{"formula": "CeRuSi3", "sg": "I4mm, tetragonal", "case": "(100) surface, 4.1 Å film", "xc": "r2SCAN meta-GGA", "⟨d_NN⟩ [Å]": 2.514, "film thickness t from the outermost nuclear positions [Å]": 2.267, "minimum nearest-neighbour distance [Å]": 2.365}
{"formula": "Fe3AlGe", "case": "thin (10-11)-oriented layer, about 8 Å thick (on the ordered crystal's own axes), with In for the outermost Al", "xc": "DFT (PBEsol)", "⟨d_NN⟩ [Å]": 2.399, "distance between the outermost atomic planes [Å]": 8.252, "minimum distance d_min from a substitution site to any atom in the rest of the slab [Å]": 2.578}